vdW-DF-cx predicts that MgWO4 (space group C2/c, monoclinic) (remark: doubtful) has a hole effective mass (harmonic mean over directions) of 1.447 m0.

r2SCAN meta-GGA gives SnPb5S3Te2Se (space group Cm, monoclinic) (remark: doubtful) a hole effective mass (harmonic mean over directions) of 0.223 m0.

r2SCAN meta-GGA predicts that Ba2SrMg3O6 (space group C2, monoclinic) (remark: doubtful) has a hole effective mass (harmonic mean over directions) of 3.328 m0.

DFT (PBEsol) predicts that H8N2ClF (space group F-43m, cubic) has a hole effective mass (harmonic mean over directions) of 1.661 m0 and a highest phonon frequency at q = 0 for the cell used in the calculation of 3088 cm-1.

vdW-DF2 predicts that an isolated sheet of HfTeSe4 (space group P2/m, monoclinic) (4-layer) (remark: doubtful) has a hole effective mass (harmonic mean over directions) of 0.262 m0.

DFT-LDA gives GaAlSb2 (space group I-42d) a hole effective mass (harmonic mean over directions) of 0.093 m0.

DFT (PBEsol) gives Pb3Zr2SnO9 (space group Cm) (remark: doubtful) a hole effective mass (harmonic mean over directions) of 0.966 m0.

HSE06 hybrid DFT gives KTlTe2 (space group I4/mcm) a hole effective mass (harmonic mean over directions) of 0.631 m0.

LMBJ gives CsKLi2TiSe4 (space group P2) a hole effective mass (harmonic mean over directions) of 1.278 m0.

r2SCAN+D3(BJ) predicts that a sheet of CaOCl (space group C2/m) (3 layers) has a hole effective mass (harmonic mean over directions) of 1.752 m0.

DFT (PBEsol) predicts that BaTaSbO6 (space group P312, trigonal) has a hole effective mass (harmonic mean over directions) of 1.907 m0, a shear modulus (VRH average) of 38.38 GPa, a modulus of elasticity (Hill average) of 101.0 GPa, a highest phonon frequency at q = 0 for the cell used in the calculation of 718.9 cm-1, an energy of mixing ΔE_mix (reference states: BaTa2O6 and BaSb2O6, both in space group P-31m) of 35.11 meV atom⁻¹ and a polycrystalline Poisson's ratio ν (Hill average) of 0.316.

r2SCAN meta-GGA gives SrPtPoO6 (space group P312, trigonal) (remark: doubtful) a hole effective mass (harmonic mean over directions) of 1.796 m0.

r2SCAN meta-GGA predicts that ordered FeSi0.875Ge0.125 (space group R3, rhombohedral) has a hole effective mass (harmonic mean over directions) of 3.603 m0 and an energy of mixing ΔE_mix (reference states: FeSi and FeGe, both in space group P213) of 22.62 meV atom⁻¹.

BEEF-vdW gives HfZrTiS3Se3 (space group Cm, monoclinic) (remark: doubtful: the gap is so narrow that the bands may be inverted) a hole effective mass (harmonic mean over directions) of 0.264 m0.

optB88-vdW predicts that Rb2InGaAs2O (space group Cm, monoclinic) (remark: doubtful) has a hole effective mass (harmonic mean over directions) of 0.384 m0.

DFT (PBEsol) gives an isolated sheet of HfSSe a hole effective mass (harmonic mean over directions) of 0.196 m0.

r2SCAN meta-GGA predicts that MgAgP (space group F-43m, cubic) has a hole effective mass (harmonic mean over directions) of 0.146 m0.

r2SCAN meta-GGA predicts that Rb6BiAsS8 (space group P-43m, cubic) (remark: doubtful) has a hole effective mass (harmonic mean over directions) of 2.828 m0.

r2SCAN+D3(BJ) gives Hf2PtSe4TeS (space group Cm, monoclinic) (remark: doubtful) a hole effective mass (harmonic mean over directions) of 0.255 m0.

r2SCAN+D3(BJ) predicts that a sheet of Ga2TeSe (space group P63mc) (1 layer) has a hole effective mass (harmonic mean over directions) of 0.202 m0.

r2SCAN+D3(BJ) predicts that Mg3BeC2 (space group Pn-3m, cubic) has a hole effective mass (harmonic mean over directions) of 0.383 m0.

DFT (PBEsol) gives ScAsO3 (space group R3m, rhombohedral) a hole effective mass (harmonic mean over directions) of 1.808 m0.

OFR2 gives GaAl4P2Sb3 (space group Cm, monoclinic) a hole effective mass (harmonic mean over directions) of 0.226 m0.

HSE06 hybrid DFT gives SrPbScBiO6 (space group R3, rhombohedral) a hole effective mass (harmonic mean over directions) of 1.533 m0.